Computed values

According to r2SCAN on r2SCAN+rVV10 geometries, a Cl atom (in Cl3Ti; bonded to Ti; accepting 2 H bonds from N; one of 2 alike) of the adsorbed product of the step N-H* + TiCl4 → N-TiCl3* + HCl on AlN(10-10), with one NH2 on each top Al and one H on each top N (coverage 1.08 per nm²) (remark: the product may have lower forms) has a Bader effective charge of chlorine in the ground state of -0.72 e, a Bader atomic charge q(Cl) in the core-hole final state, hole charge counted of 0.02 e, a ΔN_Bader of the adsorbate (core-hole state minus ground state, overestimates charge transfer) of 0.20 and a peak-to-peak variation of the initial-state chlorine 2p3/2 shift among like atoms of 0.10 eV.
According to RPBE on r2SCAN+rVV10 geometries, a metal-ferroelectric-metal stack of (001)-oriented Pca2_1 Hf0.5Zr0.5O2 and Si-terminated CoSi2(001) at zero bias (8 cation planes thick, ordered alloy, fluorite-type CoSi2 strained to fit the film, abrupt single-domain model, polarization counted from cubic fluorite, with 1/2 O removed and 1/2 F added for each outermost cation at its top interface, polarized toward the top interface) (remark: the same calculation in HSE06 missed its lab check; the electrode is strained by up to 5.1%) has an n-type SBH (polarization away from the interface) of 1.43 eV, a conduction-band offset from the electrode Fermi level (P toward the interface) of 1.67 eV, a hole barrier height for polarization directed away from the interface of 2.71 eV and a Φ_p (P pointing toward the interface) of 2.47 eV.
At the ωB97M-V/SMD//B3LYP-D4 level, Si–N bond cleavage in the silicon nitride cluster model Si(NHSiH3)F2-NHSiH3 by HF with HCl in aqueous solution (3 additional explicit water molecules, 1 M preassociated etchant, alternative associative pathway, not the lowest path found) (remark: this method missed its lab check; ωB97M-V's Si-N barriers are far below those from measured etch rates) shows an activation free energy at 25 °C (largest rise from the reactants or any earlier minimum) of 57.1 kJ/mol.
According to rev-vdW-DF2, H2 adsorbed on a (211) rhodium surface already carrying 2.2 acetylacetonate groups per square nanometer (1.78 nm² cell, acac: acetylacetonate) (remark: this method missed its lab check on clean surfaces; it may split as it lands; the clean surface's cell may differ in width) has an E_ads − E_ads(clean surface), positive if weaker of 0.38 eV.
At the r2SCAN+rVV10 level, the removal of one surface atom as H2O(g) on initially bare α-Al2O3(1-102), after adsorbing 8.2 HBr per nm² (1.22 nm² cell) (remark: not checked against measurements; a rebuilt layer, which a real surface needn't reach; an upper bound) shows an E_removal (easiest site found, any ligands from the surface) of 2.17 eV.
According to r2SCAN with a full core hole, an O atom (neighbours Ga at 1.85 Å (which has 4 O), Zn at 1.97 Å (4 O), Zn at 2.01 Å (4 O), Zn at 2.03 Å (3 O); 3.35 Å from the defect) at an O vacancy (charge 0; the missing O was bonded to 4 Zn; nearest metals Zn at 1.5 Å, Zn at 1.7 Å, Zn at 2.4 Å, Zn at 2.9 Å and Zn at 3.0 Å) in amorphous Ga-Zn oxide (Ga:Zn = 1:5) (1 eV broadening, energy scale calibrated to ZnO's measured peak) (remark: such values missed their lab check; a learned potential made the glass; includes a lasting rearrangement of the glass) has an O K-edge XANES onset energy at σ = 0.25 Mb of 532.68 eV, a center of gravity of the O K-edge absorption from 528 to 548 eV of 538.63 eV, an O K-edge XAS peak position (1st of 2 peaks) of 536.3 eV and an O K-edge photoabsorption peak location (no. 2 of 2) of 538.2 eV.
At the r²SCAN level, iron diffusing by the vacancy mechanism in NbN (P-6m2) (replacing niobium, with a niobium-site vacancy as its partner) (remark: not checked against measurements) shows a binding energy of the solute–vacancy pair (positive values mean binding) of 0.18 eV.
At the r²SCAN level, an O atom (bonded to 1 In and 2 Ga; 3.02 Å from the defect) at an O vacancy (charge 0; the missing O was bonded to 2 In and 2 Zn; nearest metals Zn at 1.4 Å, In at 1.8 Å, Zn at 2.3 Å, In at 3.1 Å and Zn at 3.2 Å) in amorphous 1:3:2 indium-gallium-zinc oxide (remark: not checked against measurements; a learned potential made the glass; with the core hole its sign may differ) shows an initial-state O 1s core-level binding energy shift relative to the O average in the defect-free film of 0.73 eV and an initial-state O 1s core-level shift (CLS) from the same atom's binding energy in the pristine structure of 0.41 eV.